Computed values

HfSn2SiO8 (space group P3m1) was studied in PW91, where its calculated direct band gap equals 2.733 eV.